Calculated properties

According to DFT-HSE06, rhodium substituting for hafnium in CdI2-type hafnium disulfide (remark: this charge state isn't settled) has a distance between Rh and its nearest neighbor S in the +1 charge state of 2.35 Å, a rhodium displacement from the lattice site in the +1 charge state of 0.46 Å, a distance between Rh and its nearest neighbor S in the -1 charge state of 2.43 Å and a rhodium displacement from the lattice site in the -1 charge state of 0.00 Å.